DFT results

r²SCAN predicts that tetragonal V2RhAl2 (No. 139) has an E_form of -0.6 eV atom⁻¹.

r2SCAN+rVV10 shifted to the HSE06 gap predicts that triclinic C16H18ClN3O (No. 2) has a direct absorption edge (α = 1 μm⁻¹) of 3.25 eV, a theoretical excess of the optical onset over the energy gap of 0.00 eV, a direct absorption edge (α = 10 μm⁻¹) of 3.43 eV, a direct absorption coefficient at 589 nm of 0.00 per μm and an ideal solar cell efficiency for a 0.5 μm thick absorber with direct absorption only of 2.5 %.

r²SCAN gives rhombohedral Li4ScPu3Se8 (No. 166) an in-plane (ab) hole effective mass of 32 m0.

r²SCAN gives tetragonal FeCoAl2 (No. 123) an on-site magnetic moment m_Fe of 1.74 μB and an on-site magnetic moment m_Co of -0.87 μB.